Y₂IrAlH₁₂ [I4̄2d] was studied in r2SCAN, where its theoretical band gap equals 3.3 eV.
Y3AlSi5 [P-62m] (spin-orbit: if heavy) was studied in linear response in r2SCAN, where its electron-phonon coupling λ in r2SCAN, with any correction for spin-orbit coupling equals 0.69.
pyrite-type SnO2 [Pa-3] was studied in full matrix elements in PBEsol, on HSE06's bands, where its hole mobility from full matrix elements equals 3 cm²/(V s).
Within r2SCAN+rVV10, for the best-conducting or the mean polarisation, SiC₃ [Pnnm] is found to have an energy of the lowest plasmon for the best-conducting or the mean polarisation of 3.09 eV.
Within r2SCAN, Ba₆PbO₈ [Fm3̄m] is found to have a density of 6.01 g/cm³, an energy above competing phases of 53 meV/atom and a cohesive energy of 4.97 eV/atom.
Within r2SCAN, YSc7O8 [Fm-3m] is found to have a magnetic moment of 0.0 μB per atom.
Within r2SCAN, SiB4O8 [C2] (temperature: 300) is found to have a lattice thermal conductivity in its best direction at 300 K by the Boltzmann equation in r2SCAN of 73.59 W/(m K), a mean lattice thermal conductivity with one isotope of each element at 300 K by the Boltzmann equation in r2SCAN of 56.51 W/(m K), a share of the heat-carrying phonons' scattering that is by four-phonon collisions at 300 K by the Boltzmann equation in r2SCAN of 5.7 %, a free path beyond which half of the heat is carried at 300 K by the Boltzmann equation in r2SCAN of 185.6 nm, a lattice thermal conductivity along a at 300 K by the Boltzmann equation in r2SCAN of 72.29 W/(m K) and a lattice thermal conductivity along b at 300 K by the Boltzmann equation in r2SCAN of 49.75 W/(m K).
Within r2SCAN, Cu₃Mg₂TaO₆(1 3 1̄) surface [C2/m] is found to have a surface energy of 1.0 J/m².
TiNb₂ [P3̄m1] was studied in r2SCAN, where its bulk modulus equals 153 GPa.
Within HSE06, AuZn₂InSb₈ [P2₁] is found to have a theoretical band gap of 0.5 eV.
Tm₃Mg₁₁(1 0 0) surface [Immm] was studied in r2SCAN, where its surface energy equals 0.9 J/m².
Within HSE06, ZnGaSbTe [R3m] is found to have a magnetic moment of 0.0 μB per atom.
Within r2SCAN, MgAl₄Ti₅N₁₀ [P3m1] is found to have a volume of 10 Å³ per atom.
Within r2SCAN, AlHF₂ [Cc] is found to have a volume of 10 Å³ per atom.
Cu₉Cd₃O₁₆ [P4̄] was studied in r2SCAN+U (remark: the magnetic order is undecided), where its largest atomic moment equals 0.72 μB, its magnetisation equals 0.04 T and its lead of parallel spins over the best other order equals 0.0 meV per magnetic atom.
TaO(AsO₄) [Cc] was studied in r2SCAN, where its formation energy equals -2.2 eV per atom.